{"formula": "NiAs-type AlP", "case": "(11-20)-oriented surface, 10.7 Å film", "xc": "r²SCAN+D4", "remark": "doubtful: it includes the strain energy of another functional's geometry", "surface energy γ [J m-2]": 1.14}
{"formula": "Gd2B3C2", "sg": "Cmmm", "case": "(010)-oriented surface, 13.6 Å film", "xc": "hybrid DFT (HSE06)", "remark": "doubtful: it includes the strain energy of another functional's geometry", "surface energy γ [J m-2]": 3.22}
{"formula": "Y5Ir4In", "sg": "P4/mmm", "case": "(110)-oriented surface, 7.1 Å film", "xc": "PET-OMAD-S (machine-learned potential)", "surface energy γ [J m-2]": 1.29}
{"formula": "double perovskite Ca2FeMoO6", "case": "(010)-oriented surface, 11.0 Å film", "xc": "DFT (r2SCAN)", "remark": "doubtful: it includes the strain energy of another functional's geometry", "surface energy γ [J m-2]": 1.23}
{"formula": "Mg8La", "sg": "I4/mmm", "case": "(110)-oriented surface, 20.3 Å film", "xc": "optB88-vdW", "remark": "doubtful: it includes the strain energy of another functional's geometry", "surface energy γ [J m-2]": 0.69}
{"formula": "MgZnTe2", "sg": "Pna2_1", "case": "(100)-oriented surface, 11.4 Å film", "xc": "DFT (r2SCAN)", "surface energy γ [J m-2]": 0.32}
{"formula": "Nb2NiGe2", "sg": "C2/m", "case": "(100)-oriented surface, 4.3 Å film", "xc": "DFT-PBEsol", "surface energy γ [J m-2]": 1.99}
{"formula": "Ba3Ge4", "sg": "Immm", "case": "(010)-oriented surface, 10.0 Å film", "xc": "optB88-vdW", "remark": "doubtful: it includes the strain energy of another functional's geometry", "surface energy γ [J m-2]": 0.83}
{"formula": "CaZnSn", "sg": "Pnma", "case": "(001)-oriented surface, 7.9 Å film", "xc": "DFT-PBEsol", "surface energy γ [J m-2]": 0.93}
{"formula": "Ir2Ni5Ga", "sg": "Fmmm", "case": "(110)-oriented surface, 6.3 Å film", "xc": "HSE12s", "remark": "doubtful: it includes the strain energy of another functional's geometry", "surface energy γ [J m-2]": -0.55}
{"formula": "Pd3Ni", "sg": "I4/mmm", "case": "(100)-oriented surface, 7.6 Å film", "xc": "hybrid DFT (HSE06)", "remark": "doubtful: it includes the strain energy of another functional's geometry", "surface energy γ [J m-2]": 1.19}
{"formula": "V2FeGa", "sg": "Ama2", "case": "(110) surface, 5.6 Å film", "xc": "DFT (r2SCAN)", "remark": "doubtful", "surface energy γ [J m-2]": 1.99}
{"formula": "RhAuIn4", "sg": "P4/mmm", "case": "(101)-oriented surface, 11.1 Å film", "xc": "r²SCAN+SOC", "remark": "doubtful: it includes the strain energy of another functional's geometry", "surface energy γ [J m-2]": 0.83}
{"formula": "Pd2CuAl", "sg": "I4/mmm", "case": "(100)-oriented surface, 12.0 Å film", "xc": "MS0", "remark": "doubtful: it includes the strain energy of another functional's geometry", "surface energy γ [J m-2]": 1.79}
{"formula": "CsSnSb", "sg": "C2/m", "case": "(110) surface, 8.4 Å film", "xc": "vdW-DF3-opt1", "remark": "doubtful: it includes the strain energy of another functional's geometry", "surface energy γ [J m-2]": 0.36}
{"formula": "CoNi2Au3Sn6", "sg": "C2/m", "case": "(100) surface, 6.3 Å film", "xc": "DFT-PBEsol", "surface energy γ [J m-2]": 1.24}
{"formula": "Pt5Au4", "sg": "I4/mmm", "case": "(100)-oriented surface, 8.5 Å film", "xc": "EAM (force field)", "surface energy γ [J m-2]": 1.17}
{"formula": "Zr2Co3Al", "sg": "P63/mmc", "case": "(10-10) surface, 8.7 Å film", "xc": "hybrid DFT (HSE06)", "remark": "doubtful: it includes the strain energy of another functional's geometry", "surface energy γ [J m-2]": 2.42}
{"formula": "CaFeNiSi2", "sg": "I-4m2", "case": "(100)-oriented surface, 11.6 Å film", "xc": "hybrid DFT (HSE06)", "remark": "doubtful: it includes the strain energy of another functional's geometry", "surface energy γ [J m-2]": 0.76}
{"formula": "YScAg4", "sg": "Cmmm", "case": "(100) surface, 5.1 Å film", "xc": "DFT-PBEsol", "surface energy γ [J m-2]": 1.12}
{"formula": "MgPdGa", "sg": "P-62m", "case": "(10-10) surface, 8.5 Å film", "xc": "DFT-PBEsol", "surface energy γ [J m-2]": 1.20}
{"formula": "VW2", "sg": "I4/mmm", "case": "(001)-oriented surface, 18.5 Å film", "xc": "PET-OMat-S (machine-learned potential)", "surface energy γ [J m-2]": 3.92}
{"formula": "LaMnFeSi2", "sg": "I-4m2", "case": "(100)-oriented surface, 5.9 Å film", "xc": "DFT-PBEsol", "surface energy γ [J m-2]": 1.93}
{"formula": "InAl2As3", "sg": "Cmc2_1", "case": "(110)-oriented surface, 12.3 Å film", "xc": "DFT (r2SCAN)", "surface energy γ [J m-2]": 0.66}
{"formula": "In5N2As2Sb", "sg": "Cm", "case": "(010)-oriented surface, 8.0 Å film", "xc": "DFT (r2SCAN)", "surface energy γ [J m-2]": 0.48}
{"formula": "CrTi2MoN4", "sg": "P3m1", "case": "(11-20)-oriented surface, 5.6 Å film", "xc": "MACE-MPA-0 (machine-learned potential)", "surface energy γ [J m-2]": 1.96}
{"formula": "FrPbSb", "sg": "C2/m", "case": "(110)-oriented surface, 8.6 Å film", "xc": "r²SCAN+SOC", "remark": "doubtful: it includes the strain energy of another functional's geometry", "surface energy γ [J m-2]": 0.25}
{"formula": "YTiGe", "sg": "I4/mmm", "case": "(100) surface, 4.0 Å film", "xc": "DFT-PBEsol", "surface energy γ [J m-2]": 1.61}
{"formula": "NaO3Cl", "sg": "P213", "case": "(110) surface, 9.3 Å film", "xc": "MACE-MPA-0 (machine-learned potential)", "surface energy γ [J m-2]": 0.32}
{"formula": "K2NiF6", "sg": "Fm-3m", "case": "(110)-oriented surface, 11.4 Å film", "xc": "DFT (LDA)", "surface energy γ [J m-2]": 0.39}
{"formula": "K2HgCl4", "sg": "C2/m", "case": "(001) surface, 20.6 Å film", "xc": "SCAN+rVV10", "remark": "doubtful: it includes the strain energy of another functional's geometry", "surface energy γ [J m-2]": 0.17}
{"formula": "TiNi2", "sg": "P6_3/mmc", "case": "(10-10)-oriented surface, 8.1 Å film", "xc": "HSE03", "remark": "doubtful: it includes the strain energy of another functional's geometry", "surface energy γ [J m-2]": 2.24}